{"formula": "Ti3MgLa2Ca2O12", "sg": "P1, No. 1", "xc": "r2SCAN+rVV10", "maximum M2 (longitudinal acoustic mode) [10⁻¹⁵ s³/kg]": 5.91, "Brillouin figure (n⁷p²/ρv)_max [10⁻⁹ m² s/kg]": 416.7, "pressure coefficient of the mean refractive index [10⁻³ per GPa]": 2.43, "largest stress-optical coefficient [per TPa]": 7.20}
{"formula": "defect chalcopyrite Ga2HgS4", "case": "temperature: 300", "xc": "HSE06", "lattice thermal conductivity (LTC) along the highest-LTC direction, HSE06-BTE, 300 K [W m-1 K-1]": 3.18, "average isotopically pure lattice thermal conductivity at 300 K (BTE, HSE06) [W m-1 K-1]": 3.17, "4-phonon scattering normalised by total scattering for heat-transporting modes at 300 K (phonon Boltzmann equation, HSE06 hybrid DFT) [%]": 17.2, "MFP below which phonons contribute 50% of κ_lat at 300 K (HSE06, BTE) [nm]": 149.8, "300 K lattice thermal conductivity (LTC) along a from the Peierls–Boltzmann equation using HSE06 [W m-1 K-1]": 3.18, "b-axis lattice thermal conductivity at 300 K (HSE06, phonon BTE) [W m-1 K-1]": 3.18}
{"formula": "Fe2Sc2S5", "sg": "Cmc21", "case": "(010) surface", "xc": "r²SCAN", "γ_surf [J m⁻²]": 0.3}
{"formula": "Be4CdTe5", "sg": "I-4, No. 82", "case": "temperature: 900, bands: hse06, carriers: electrons, doping: 19", "xc": "derived from AMSET without the carriers' screening of phonons (r2SCAN's bands fitted to HSE06's, with spin-orbit coupling), and from the phonons' Boltzmann equation (r2SCAN+rVV10)", "dimensionless figure of merit at 900 K, optimised over electron concentration, with the phonon thermal conductivity scaled from 300 K": 0.536}